DFT results

hexagonal PtAu (10-10) [P6$_{3}$/mmc] (t$_{film}$ = 12.1 Å) was studied in r2SCAN meta-GGA, where its electronic DOS in a window of about ±0.4 eV centered on the Fermi energy equals 0.668 states/eV per atom.
Within DFT (PBEsol), monoclinic La$_{3}$Al$_{4}$Sn$_{2}$ [C2/m] is found to have an electronic DOS in a window of about ±0.4 eV centered on the Fermi energy of 0.409 states/eV per atom.
trigonal strontium arsenide [P-3m1] was studied in PET-OMat-S (machine-learned potential) (remark: doubtful: it relaxed to a cell whose proportions differ from the given one's by over 8%), where its softest optical mode frequency at q = 0 (negative if unstable) equals 78.35 cm^-1.
Ti substituting for Sc (TiSc) (next to 6 Cl) in rhombohedral Sc$_{7}$BCl$_{12}$ [R-3] (on 1 of 14 sublattice sites) was studied in DFT (PBEsol), where its substitutional energy equals 1.4 eV.
Within HSEsol, tetragonal plutonium oxybromide (100) [P4/nmm] (t$_{film}$ = 8.1 Å) (remark: doubtful) is found to have a calculated band gap E$_{g}$ of 2.7 eV.
The (100) surface of ScCo4Sb2 [P42/mnm] (10.9 Å film) was studied in r2SCAN meta-GGA, where its magnetic moment per atom equals 1.0 μB/atom.
Within DFT (PBEsol), hexagonal CsZnAs [P-6m2] is found to have an E$_{f}$ of -0.4 eV/atom.
tetragonal Na$_{2}$AgPO$_{4}$ [I-42m] was studied in DFT (PBEsol), where its elastic stiffness coefficient c$_{13}$ equals 50.02 GPa, its elastic stiffness coefficient c$_{33}$ equals 86.39 GPa, its elastic stiffness coefficient c$_{44}$ equals 24.17 GPa, its Voigt-Reuss-Hill Poisson ratio ν$_{VRH}$ equals 0.355, its aggregate compressional wave velocity V$_{P}$ equals 5.011 km s⁻¹ and its polycrystalline shear wave velocity equals 2.373 km s⁻¹.